Simulation summary

When gadolinium-doped wurtzite Al0.67Sc0.33N (16.7% of cation sites) (fully relaxed Al24Sc16Gd8N48 supercell, one special quasi-random structure) is calculated with r²SCAN+rVV10 (remark: this method missed its lab check), the electromechanical coupling kt² is 22.9 %.

We ran DFT (LDA) on gadolinium-doped wurtzite AlN (33.3% of cation sites) ((0001) film, equibiaxial strain -2%, one SQS realization, cell contents Al32Gd16N48) (remark: the same calculation in r2SCAN+rVV10 missed its lab check) and found that its electromechanical coupling kt² is 6.4 %.

When wurtzite AlN doped with O (6.25% of anion sites), charge-compensated by cation vacancies (2.08% of cation sites) ((0001) epilayer, biaxial strain ε_∥ = -3%, cell contents Al47N45O3) is calculated with DFT (LDA) (remark: the same calculation in r2SCAN+rVV10 missed its lab check), the electromechanical coupling kt² is 3.4 %.

We ran DFT-r2SCAN on neodymium-doped wurtzite AlN (25% of cation sites) (fully relaxed Al36Nd12N48 supercell, one special quasi-random structure) (remark: the same calculation in r2SCAN+rVV10 missed its lab check) and found that its electromechanical coupling kt² is 5.2 %.

When yttrium-doped wurtzite Al0.67Sc0.33N (12.5% of cation sites) (fully relaxed Al26Sc16Y6N48 supercell, one special quasi-random structure) is calculated with r²SCAN+rVV10 (remark: this method missed its lab check), the electromechanical coupling kt² is 24.6 %.

We ran DFT-r2SCAN on wurtzite Ga0.75Sc0.25N with charge-compensating vacancies on 4.17% of cation sites and 4.17% of N sites (fully relaxed Ga34Sc12N46 supercell, one special quasi-random structure) (remark: not checked against measurements) and found that its electromechanical coupling kt² is 2.0 %.

When wurtzite GaN with Ca on 16.7% of the cation sites and Ti on 16.7% of the cation sites ((0001) film at -2% biaxial strain, one quasi-random Ga32Ca8Ti8N48 cell) is calculated with r²SCAN+rVV10 (remark: not checked against measurements), the electromechanical coupling kt² is 1.8 %.

We ran r²SCAN+rVV10 on gadolinium-doped wurtzite AlN (16.7% of cation sites) ((0001) film, equibiaxial strain -3%, one SQS realization, cell contents Al40Gd8N48) (remark: this method missed its lab check) and found that its electromechanical coupling kt² is 2.8 %.

We ran DFT-PBEsol on magnesium-doped wurtzite ZnO (33.3% of cation sites) ((0001) film, equibiaxial strain +2%, one SQS realization, cell contents Zn32Mg16O48) (remark: not checked against measurements) and found that its electromechanical coupling kt² is 20.4 %.

When wurtzite Al0.83Sc0.17N with O on 6.25% of the anion sites and compensating vacancies on 2.08% of the cation sites (stress-free, one quasi-random Al39Sc8N45O3 cell) is calculated with DFT-r2SCAN (remark: the same calculation in r2SCAN+rVV10 missed its lab check), the electromechanical coupling kt² is 14.4 %.

We ran DFT-r2SCAN on lanthanum-doped wurtzite Al0.75Sc0.25N (16.7% of cation sites) ((0001) film, equibiaxial strain +3%, one SQS realization, cell contents Al28Sc12La8N48) (remark: the same calculation in r2SCAN+rVV10 missed its lab check) and found that its electromechanical coupling kt² is 18.4 %.

When (Ca, Ti)-codoped w-AlN with Ca on 16.7% and Ti on 16.7% of cation sites ((0001) film, equibiaxial strain -1%, one SQS realization, cell contents Al32Ca8Ti8N48) is calculated with r²SCAN+rVV10 (remark: this method missed its lab check), the electromechanical coupling kt² is 5.6 %.